Calculated properties

| Compound | Case | Functional | Remark | Quadrupole coupling C_Q of ¹¹⁵In [MHz] | Field-gradient asymmetry η |
|---|---|---|---|---|---|
| low-density a-InGaZnO4 (ρ = 5.24 g/cm³) | In atom (bonded to 4 O; to 5 O without the defect; 3.78 Å from the defect) at an O vacancy (charge 0; the missing O was bonded to 1 In, 1 Ga and 1 Zn; nearest metals Ga at 1.4 Å, Zn at 1.8 Å, In at 2.2 Å, Zn at 3.0 Å and In at 3.5 Å) | r2SCAN meta-GGA | such values missed their lab check, which had only other elements; a learned potential made the glass | 197 | 0.75 |